First-principles data

formula  symmetry  system  functional  remark  result  lab value
pyrite-type zinc diselenide  Pa-3  (110)-oriented surface, 9.0 Å thin film  DFT (LDA)  doubtful: it includes the strain energy of another functional's geometry  surface energy per unit area 0.6 J m-2  -
Hf2VS6  C2/m  sheet, 2-layer  PBE+D3(BJ)  -  electronic DOS in a window of about ±0.2 eV centered on the Fermi energy 0.458 states/eV per atom; spin polarization near EF 97.27 %; largest atomic spin magnetic moment 0.984 Bohr magnetons  -
1T-tin diselenide  P-3m1  sheet, 3-layer  r2SCAN+rVV10  -  CBM depth below vacuum 5.3 eV  SnSe2 (P-3m1): electron affinity 5.18 eV (n-type)
Ba2LaNbO6  C2/m  (010)-oriented surface, 9.2 Å thin film  DFT (PBEsol)  -  CBM depth below vacuum 2.5 eV  -
lanthanum copper oxyselenide  P4/nmm  (100)-oriented surface, 6.0 Å thin film  hybrid DFT (HSE06)  -  calculated band gap Eg 1.9 eV  bulk LaCuOSe (tetragonal, P4/nmm): band gap 2.82 eV (direct)
In3P2As  Imm2  neutral vacant As site (VAs), 30-atom cell, μi = μi(pure element)  SevenNet-0 (machine-learned potential)  -  E_f 1.7 eV  -
CaLaCd2  -  (110) film, roughly 11 angstroms thick  DFT (r2SCAN)  -  work function 3.2 eV  -
CuCoAl2  P4/mmm  -  DFT (PBE)  -  electronic DOS in a window of about ±0.4 eV centered on the Fermi energy 0.428 states/eV per atom  -
Zr2TiSnN4Cl4  Fmm2  -  DFT (LDA)  -  alloy formation enthalpy from the Pmm2 parent compounds ZrTiN2Cl2 and ZrSnN2Cl2 4.712 meV atom⁻¹  -
Bi2Sb2Se3Te3  -  neutral Te on the Se site (TeSe) (next to 1 Bi and 2 Sb) in a sheet, 20-atom cell, μi = μi(pure element)  revTPSS  doubtful: it includes the strain energy of another functional's geometry  E_f 0.1 eV  -
fcc titanium  -  In substitutional (InTi), sublattice concentration 1/27  DFT (PBE)  -  lattice parameter a 4.121 Å; doped-site bond distance d_avg, averaged over the 12 nearest neighbours 2.974 Å; change in average atomic volume 1.202 %  -
ZrSn2PtSe8  P2/m  sheet, 2 layers  LAK  -  valence band maximum below the vacuum level 6.1 eV  -